Relaxed structures from a DFT study of Re on Si's site at the 90° Shockley partial in Si (Fd-3m)

They can include metastable forms and reference structures, such as a clean host or a free molecule. Learned potentials proposed many of the starting structures, and made any amorphous part.

The defect in the dipole's cell (ReSi575, net moment 1 μB), relaxed in r2SCAN:
576
Lattice="18.8602 -18.9094 0.0129 21.0645 18.9094 -0.0214 0 0 15.3992" pbc="T T T"
Si 19.634 -16.151 0.028
Si 21.823 -15.354 0.024
Si 15.072 -12.986 0.021
Si 21.732 -12.998 0.016
Si 17.294 -12.197 0.021
Si 23.917 -12.176 0.012
Si 10.555 -9.85 0.019
Si 17.266 -9.83 0.015
Si 23.886 -9.838 0.005
Si 19.492 -9.048 0.012
Si 19.526 -6.687 0.011
Si 28.305 -6.009 0
Si 8.257 -5.881 0.013
Si 15.075 -5.887 0.006
Si 21.756 -5.899 0.006
Si 28.3 -3.687 0
Si 34.754 -3.582 0.026
Si 8.181 -3.509 0.002
Si 15.174 -3.523 0.004
Si 21.871 -3.539 0.007
Si 30.494 -2.96 0.022
Si 3.668 -2.759 0.026
Si 24.112 -2.753 -0.001
Si 17.45 -2.749 0.003
Si 17.757 -0.401 0.012
Si 36.577 -0.406 0.044
Si 1.066 0.395 0.045
Si 20.002 0.4 -0.004
Si 34.005 2.737 0.036
Si 7.34 2.787 0.004
Si 20.277 2.75 0.005
Si 13.751 2.894 0.014
Si 22.532 3.539 0.008
Si 15.96 3.608 0.004
Si 36.222 3.556 0.012
Si 29.392 5.813 0.029
Si 16.019 5.944 0.005
Si 22.629 5.899 0.004
Si 18.229 6.716 0.001
Si 24.876 6.668 0.011
Si 31.624 6.663 0.008
Si 24.898 9.038 0.006
Si 18.244 9.064 0.004
Si 13.843 9.826 0.013
Si 27.132 9.823 0.017
Si 20.453 9.852 0
Si 13.811 12.16 0.036
Si 20.412 12.209 0
Si 27.101 12.201 0.005
Si 15.99 12.979 0.006
Si 22.623 12.994 0
Si 22.522 15.353 0.001
Si 18.064 16.15 0.009
Si 3.335 -0.401 0.09
Si 7.626 0.425 0.077
Si 34.31 0.369 0.083
Si 29.4 3.408 0.078
Si 30.536 -0.655 0.327
Si 13.355 0.613 0.262
Si 11.139 0.615 1.255
Si 11.72 -3.42 1.808
Si 10.583 2.866 1.759
Si 18.424 -12.983 1.944
Si 25.023 -12.965 1.923
Si 13.924 -12.217 1.947
Si 20.632 -12.195 1.939
Si 13.909 -9.834 1.934
Si 20.601 -9.838 1.934
Si 27.183 -9.829 1.902
Si 29.401 -9.107 1.92
Si 9.434 -9.035 1.947
Si 16.145 -9.044 1.942
Si 22.81 -9.04 1.932
Si 29.388 -6.79 1.922
Si 16.176 -6.671 1.941
Si 22.845 -6.687 1.929
Si 9.435 -6.632 1.933
Si 18.422 -5.897 1.935
Si 25.064 -5.905 1.919
Si 11.688 -5.818 1.871
Si 18.53 -3.535 1.937
Si 25.177 -3.548 1.92
Si 27.403 -2.767 1.942
Si 33.655 -2.769 1.942
Si 14.06 -2.697 1.908
Si 20.783 -2.747 1.924
Si 28.107 -0.464 1.943
Si 33.018 -0.469 1.93
Si 21.083 -0.398 1.909
Si 23.368 0.38 1.856
Si 37.684 0.412 1.932
Si 23.656 2.731 1.914
Si 4.072 2.758 1.939
Si 16.977 2.759 1.933
Si 19.205 3.55 1.93
Si 25.959 3.464 1.913
Si 32.782 3.477 1.946
Si 6.225 3.602 1.907
Si 12.717 3.729 1.919
Si 26.011 5.847 1.919
Si 19.303 5.906 1.926
Si 32.757 5.863 1.932
Si 12.738 6.035 1.926
Si 14.95 6.744 1.929
Si 21.529 6.697 1.926
Si 8.342 6.759 1.86
Si 28.275 9.021 1.938
Si 14.949 9.074 1.936
Si 21.556 9.058 1.926
Si 23.782 9.842 1.926
Si 17.146 9.859 1.927
Si 17.101 12.205 1.928
Si 23.75 12.208 1.927
Si 19.296 12.996 1.925
Si 25.975 13.006 1.929
Si 19.189 15.348 1.922
Si 21.379 16.145 1.923
Si 21.058 18.503 1.936
Si 16.319 -16.134 1.954
Si 18.522 -15.34 1.953
Si 31.567 -5.988 1.982
Si 31.523 -3.653 2.001
Si 4.825 -3.536 1.954
Si 7.05 -2.707 1.96
Si 14.538 -0.37 2.008
Si 4.468 0.411 2.009
Si 16.758 0.405 1.958
Si 30.558 2.485 1.98
Si 28.271 6.617 1.957
Si 6.783 -0.341 2.112
Re 30.581 0.133 2.479
Si 11.237 -0.341 3.465
Si 26.674 0.318 3.704
Si 9.471 3.679 3.695
Si 26.092 -9.071 3.834
Si 26.098 -6.742 3.844
Si 12.795 -6.622 3.828
Si 28.315 -6.041 3.848
Si 28.336 -3.733 3.846
Si 21.865 -3.545 3.842
Si 24.096 -2.759 3.833
Si 10.657 -2.646 3.756
Si 24.403 -0.413 3.783
Si 36.584 -0.4 3.824
Si 34.295 0.395 3.773
Si 13.692 2.783 3.825
Si 20.289 2.751 3.848
Si 34.011 2.755 3.848
Si 22.545 3.535 3.834
Si 22.64 5.9 3.842
Si 9.452 6.003 3.762
Si 18.211 6.694 3.848
Si 24.89 6.672 3.836
Si 11.645 6.769 3.848
Si 18.234 9.046 3.846
Si 24.915 9.051 3.843
Si 20.443 9.841 3.85
Si 20.404 12.198 3.848
Si 27.145 12.249 3.848
Si 22.613 12.985 3.849
Si 22.506 15.342 3.846
Si 18.08 16.157 3.841
Si 19.643 -16.143 3.878
Si 21.83 -15.343 3.876
Si 15.078 -12.988 3.869
Si 21.734 -12.992 3.865
Si 17.299 -12.199 3.869
Si 23.927 -12.196 3.857
Si 10.551 -9.859 3.869
Si 23.892 -9.852 3.853
Si 17.27 -9.836 3.862
Si 19.494 -9.053 3.859
Si 12.781 -9.021 3.851
Si 19.528 -6.693 3.854
Si 15.058 -5.862 3.864
Si 21.753 -5.901 3.85
Si 8.319 -5.801 3.867
Si 34.769 -3.568 3.857
Si 15.133 -3.486 3.868
Si 8.306 -3.386 3.858
Si 3.644 -2.767 3.869
Si 30.452 -2.801 3.933
Si 17.429 -2.737 3.862
Si 3.32 -0.407 3.879
Si 17.74 -0.389 3.915
Si 1.083 0.405 3.859
Si 13.437 0.426 3.9
Si 20.016 0.398 3.861
Si 27.052 2.66 3.86
Si 7.296 2.89 3.858
Si 29.399 3.33 3.914
Si 15.909 3.557 3.852
Si 36.231 3.557 3.856
Si 29.393 5.769 3.884
Si 15.996 5.909 3.852
Si 31.619 6.649 3.859
Si 11.638 9.088 3.851
Si 13.848 9.836 3.862
Si 27.154 9.854 3.852
Si 13.821 12.166 3.879
Si 15.998 12.99 3.851
Si 7.698 0.599 4.128
Si 29.785 -0.598 4.637
Si 9.904 0.604 5.127
Si 27.62 -0.649 5.601
Si 10.448 2.847 5.628
Si 11.709 -3.429 5.741
Si 23.357 0.395 5.728
Si 37.697 0.408 5.748
Si 8.358 6.744 5.711
Si 16.308 -16.142 5.806
Si 18.514 -15.351 5.806
Si 18.417 -12.993 5.797
Si 25.024 -12.947 5.796
Si 13.946 -12.194 5.792
Si 20.624 -12.207 5.792
Si 20.587 -9.853 5.787
Si 13.919 -9.82 5.776
Si 27.196 -9.831 5.754
Si 22.794 -9.066 5.778
Si 29.402 -9.068 5.786
Si 9.43 -9.042 5.792
Si 16.155 -9.039 5.784
Si 16.185 -6.673 5.778
Si 22.811 -6.722 5.778
Si 29.399 -6.745 5.792
Si 9.431 -6.641 5.789
Si 25.019 -5.959 5.769
Si 31.588 -5.96 5.809
Si 18.43 -5.899 5.778
Si 11.68 -5.826 5.766
Si 4.809 -3.553 5.785
Si 25.073 -3.629 5.771
Si 31.565 -3.623 5.83
Si 18.542 -3.54 5.773
Si 27.28 -2.936 5.76
Si 33.702 -2.768 5.789
Si 7.019 -2.709 5.775
Si 14.021 -2.692 5.817
Si 20.794 -2.747 5.767
Si 21.103 -0.399 5.767
Si 33.424 -0.404 5.767
Si 4.306 0.406 5.832
Si 16.603 0.41 5.84
Si 23.629 2.746 5.765
Si 4.077 2.771 5.789
Si 16.966 2.752 5.778
Si 19.202 3.542 5.769
Si 25.909 3.504 5.753
Si 32.867 3.526 5.802
Si 6.235 3.627 5.802
Si 12.663 3.58 5.752
Si 12.707 5.925 5.757
Si 19.302 5.902 5.771
Si 25.991 5.875 5.766
Si 32.789 5.897 5.784
Si 28.251 6.634 5.781
Si 14.917 6.701 5.774
Si 21.532 6.687 5.767
Si 14.933 9.044 5.781
Si 21.556 9.048 5.77
Si 28.267 9.03 5.775
Si 17.138 9.831 5.769
Si 23.783 9.829 5.77
Si 17.104 12.177 5.762
Si 23.745 12.196 5.77
Si 19.295 12.992 5.772
Si 25.967 12.991 5.771
Si 19.194 15.349 5.767
Si 21.386 16.147 5.772
Si 21.096 18.512 5.767
Si 6.518 -0.374 5.889
Si 14.278 -0.332 5.944
Si 30.647 2.686 5.887
Si 31.236 0.384 6.188
Si 9.809 -0.374 7.315
Si 10.405 -2.68 7.6
Si 24.423 -0.412 7.642
Si 26.718 0.337 7.567
Si 9.466 3.671 7.587
Si 9.444 5.993 7.638
Si 19.642 -16.148 7.731
Si 21.829 -15.349 7.727
Si 15.074 -12.987 7.723
Si 21.738 -12.992 7.717
Si 17.295 -12.197 7.723
Si 23.923 -12.166 7.713
Si 10.55 -9.857 7.72
Si 17.263 -9.832 7.715
Si 23.897 -9.825 7.706
Si 19.488 -9.05 7.711
Si 12.786 -9.044 7.701
Si 26.105 -9.046 7.68
Si 12.815 -6.66 7.677
Si 19.518 -6.69 7.709
Si 26.123 -6.708 7.692
Si 8.255 -5.881 7.713
Si 15.072 -5.89 7.705
Si 21.745 -5.903 7.703
Si 28.335 -5.945 7.712
Si 28.377 -3.602 7.718
Si 34.798 -3.624 7.687
Si 8.178 -3.509 7.702
Si 15.174 -3.524 7.702
Si 21.849 -3.544 7.703
Si 3.667 -2.76 7.725
Si 17.45 -2.75 7.699
Si 24.081 -2.758 7.692
Si 17.761 -0.402 7.704
Si 36.709 -0.404 7.697
Si 20.007 0.399 7.679
Si 34.5 0.382 7.67
Si 27.028 2.693 7.665
Si 34.019 2.721 7.731
Si 7.339 2.788 7.704
Si 20.276 2.751 7.698
Si 13.754 2.893 7.712
Si 29.337 3.438 7.735
Si 22.529 3.538 7.692
Si 15.964 3.606 7.701
Si 36.228 3.559 7.72
Si 29.364 5.832 7.715
Si 16.021 5.943 7.698
Si 22.628 5.898 7.696
Si 11.649 6.734 7.676
Si 18.232 6.716 7.697
Si 24.875 6.667 7.696
Si 31.61 6.652 7.705
Si 24.896 9.037 7.699
Si 11.645 9.055 7.68
Si 18.245 9.065 7.698
Si 13.844 9.835 7.703
Si 20.456 9.849 7.697
Si 27.132 9.818 7.704
Si 13.817 12.172 7.722
Si 20.413 12.206 7.697
Si 27.1 12.198 7.699
Si 16.012 12.95 7.687
Si 22.624 12.992 7.698
Si 22.521 15.352 7.699
Si 18.094 16.141 7.697
Si 30.586 -2.851 7.811
Si 3.337 -0.401 7.794
Si 1.072 0.397 7.754
Si 7.621 0.425 7.779
Si 13.361 0.611 7.962
Si 31.13 -0.619 8.358
Si 11.143 0.613 8.952
Si 33.312 -0.601 9.421
Si 11.722 -3.419 9.507
Si 10.585 2.864 9.457
Si 18.422 -12.987 9.645
Si 25.023 -12.967 9.623
Si 13.897 -12.248 9.645
Si 20.629 -12.199 9.64
Si 13.893 -9.856 9.634
Si 20.596 -9.843 9.633
Si 27.184 -9.831 9.6
Si 16.133 -9.058 9.641
Si 29.403 -9.111 9.615
Si 9.431 -9.034 9.645
Si 22.803 -9.047 9.631
Si 29.396 -6.794 9.617
Si 16.166 -6.682 9.641
Si 22.829 -6.696 9.627
Si 9.434 -6.63 9.633
Si 18.413 -5.904 9.635
Si 25.044 -5.918 9.616
Si 11.688 -5.817 9.571
Si 25.13 -3.566 9.617
Si 18.518 -3.54 9.637
Si 33.736 -2.893 9.632
Si 27.344 -2.797 9.639
Si 14.064 -2.696 9.608
Si 20.768 -2.75 9.625
Si 21.047 -0.398 9.615
Si 27.579 -0.437 9.579
Si 23.31 0.392 9.57
Si 23.626 2.741 9.616
Si 4.072 2.757 9.642
Si 16.982 2.76 9.632
Si 32.731 3.393 9.641
Si 19.211 3.548 9.63
Si 25.918 3.49 9.613
Si 6.225 3.601 9.608
Si 12.72 3.726 9.617
Si 32.721 5.809 9.627
Si 19.305 5.907 9.626
Si 25.993 5.867 9.62
Si 12.741 6.032 9.623
Si 14.954 6.74 9.622
Si 21.533 6.693 9.626
Si 8.342 6.757 9.558
Si 28.267 9.034 9.635
Si 14.953 9.068 9.624
Si 21.556 9.055 9.627
Si 23.783 9.838 9.627
Si 17.151 9.853 9.626
Si 17.108 12.196 9.627
Si 23.748 12.205 9.628
Si 19.301 12.991 9.625
Si 25.973 13.001 9.628
Si 19.196 15.342 9.624
Si 21.382 16.143 9.626
Si 21.06 18.501 9.65
Si 16.321 -16.141 9.657
Si 18.523 -15.344 9.655
Si 31.587 -6.027 9.692
Si 31.57 -3.707 9.729
Si 4.822 -3.539 9.655
Si 7.047 -2.708 9.661
Si 14.548 -0.369 9.708
Si 4.459 0.408 9.719
Si 16.772 0.404 9.659
Si 37.686 0.405 9.652
Si 30.38 2.655 9.718
Si 28.251 6.638 9.651
Si 6.777 -0.343 9.815
Si 29.767 0.353 9.95
Si 11.241 -0.34 11.163
Si 9.471 3.674 11.393
Si 26.084 -9.084 11.531
Si 26.083 -6.757 11.538
Si 12.794 -6.624 11.527
Si 28.297 -6.063 11.534
Si 21.742 -5.907 11.55
Si 28.315 -3.758 11.536
Si 21.844 -3.551 11.545
Si 24.068 -2.762 11.536
Si 10.658 -2.645 11.455
Si 24.299 -0.407 11.524
Si 36.529 -0.415 11.525
Si 34.212 0.339 11.455
Si 26.514 0.366 11.487
Si 33.98 2.711 11.544
Si 13.695 2.783 11.524
Si 36.205 3.535 11.548
Si 9.452 5.998 11.459
Si 11.645 6.76 11.544
Si 11.639 9.077 11.545
Si 18.088 16.149 11.55
Si 19.64 -16.149 11.581
Si 21.827 -15.348 11.577
Si 15.062 -13.007 11.565
Si 21.73 -12.997 11.565
Si 17.286 -12.212 11.566
Si 23.923 -12.203 11.557
Si 10.548 -9.861 11.566
Si 23.885 -9.86 11.552
Si 17.261 -9.847 11.561
Si 19.486 -9.06 11.557
Si 12.777 -9.023 11.55
Si 19.519 -6.7 11.554
Si 15.057 -5.864 11.565
Si 8.319 -5.8 11.566
Si 34.795 -3.606 11.588
Si 15.133 -3.487 11.57
Si 8.305 -3.386 11.557
Si 30.449 -2.897 11.644
Si 3.64 -2.77 11.573
Si 17.429 -2.737 11.567
Si 3.305 -0.411 11.591
Si 17.744 -0.389 11.627
Si 1.061 0.397 11.583
Si 13.442 0.427 11.599
Si 20.023 0.398 11.586
Si 26.989 2.696 11.573
Si 20.289 2.751 11.557
Si 7.296 2.886 11.558
Si 22.544 3.535 11.552
Si 15.912 3.557 11.552
Si 29.357 5.835 11.605
Si 15.998 5.91 11.55
Si 22.639 5.9 11.551
Si 31.609 6.644 11.558
Si 18.213 6.695 11.551
Si 24.888 6.673 11.552
Si 18.232 9.049 11.553
Si 24.913 9.052 11.55
Si 13.856 9.802 11.56
Si 20.443 9.84 11.553
Si 27.152 9.856 11.558
Si 13.838 12.12 11.579
Si 20.401 12.198 11.555
Si 27.143 12.25 11.55
Si 16.008 12.96 11.564
Si 22.611 12.984 11.552
Si 22.501 15.341 11.553
Si 29.315 3.442 11.657
Si 7.7 0.596 11.828
Si 29.868 -0.651 12.096
Si 9.908 0.603 12.825
Si 27.713 -0.635 13.216
Si 10.449 2.847 13.327
Si 11.71 -3.429 13.44
Si 27.283 -2.92 13.437
Si 8.355 6.734 13.409
Si 16.288 -16.152 13.501
Si 18.5 -15.36 13.501
Si 18.408 -13 13.494
Si 25.02 -12.953 13.495
Si 13.941 -12.199 13.488
Si 20.618 -12.212 13.49
Si 20.584 -9.856 13.485
Si 13.917 -9.822 13.473
Si 27.188 -9.844 13.45
Si 22.791 -9.067 13.476
Si 29.396 -9.089 13.479
Si 9.431 -9.04 13.492
Si 16.153 -9.042 13.483
Si 29.385 -6.772 13.477
Si 16.185 -6.674 13.479
Si 22.81 -6.72 13.474
Si 9.432 -6.64 13.488
Si 25.019 -5.955 13.462
Si 31.59 -6.035 13.505
Si 18.431 -5.9 13.48
Si 11.681 -5.825 13.465
Si 31.559 -3.719 13.504
Si 4.81 -3.554 13.486
Si 25.076 -3.619 13.461
Si 18.543 -3.541 13.479
Si 33.67 -2.793 13.494
Si 7.02 -2.71 13.475
Si 14.021 -2.69 13.518
Si 20.796 -2.747 13.48
Si 21.112 -0.4 13.505
Si 33.352 -0.436 13.507
Si 4.309 0.403 13.532
Si 16.602 0.412 13.545
Si 23.373 0.392 13.506
Si 37.605 0.388 13.478
Si 23.632 2.745 13.488
Si 4.076 2.768 13.488
Si 16.965 2.755 13.482
Si 19.201 3.543 13.476
Si 25.912 3.503 13.503
Si 32.856 3.52 13.494
Si 6.234 3.622 13.501
Si 12.664 3.58 13.451
Si 12.707 5.925 13.457
Si 19.301 5.903 13.476
Si 25.992 5.876 13.489
Si 32.784 5.893 13.48
Si 14.919 6.695 13.478
Si 21.531 6.688 13.475
Si 28.245 6.654 13.518
Si 14.935 9.035 13.489
Si 21.555 9.049 13.475
Si 28.264 9.044 13.491
Si 17.136 9.833 13.48
Si 23.782 9.83 13.476
Si 17.099 12.181 13.488
Si 23.745 12.196 13.473
Si 19.289 12.996 13.479
Si 25.967 12.991 13.474
Si 19.186 15.354 13.484
Si 21.379 16.148 13.482
Si 21.04 18.506 13.485
Si 6.52 -0.376 13.589
Si 14.277 -0.33 13.646
Si 30.624 2.709 13.554
Si 31.138 0.388 13.704
Si 9.812 -0.373 15.013
Si 10.406 -2.68 15.299
Si 26.969 0.272 15.34
Si 9.466 3.671 15.287
Si 9.442 5.993 15.338
Si 26.091 -9.07 15.377
Si 12.791 -9.04 15.4
Si 12.818 -6.656 15.376
Si 26.096 -6.738 15.387
Si 24.57 -0.425 15.371
Si 27.098 2.654 15.38
Si 11.647 6.734 15.377
Si 11.64 9.056 15.382
